First-principles data

r²SCAN run on orthorhombic MnRh6Al5 (No. 65), (010) surface plane, thickness t = 18.9 Å finished: calculated band gap Eg = 0.00 eV
HSE06 run on monoclinic Ag2SO3 (No. 14), (001) surface plane, thickness t = 9.4 Å finished: calculated band gap Eg = 3.79 eV [observed: bulk Ag2SO3 (P21/c): optical gap = 3.31 eV (powder, UV-vis diffuse reflectance)]
LDA run on monoclinic PdNi2Sn4 (No. 12), (001) surface plane, thickness t = 5.1 Å finished: calculated band gap Eg = 0.00 eV
r2SCAN0 run on Ba4CrCuF12 (C2/m) finished: calculated band gap Eg = 4.96 eV